Crystal & Case & Theory & Remark & Quadrupole coupling C_Q of ¹⁷O [MHz] & Field-gradient asymmetry η \\
\hline
InGaZnO4 (amorphous, quench rate = 270 K/ps) & O atom (bonded to 1 In and 2 Ga; 3.34 Å from the defect) at an O vacancy holding one H (charge +1; as H on metal; the missing O was bonded to 2 In and 2 Ga; nearest metals Ga at 1.8 Å, In at 2.1 Å, Ga at 2.3 Å, In at 2.5 Å and In at 3.6 Å) & r2SCAN meta-GGA & such values missed their lab check; a learned potential made the glass & 5.67 & 0.19 \\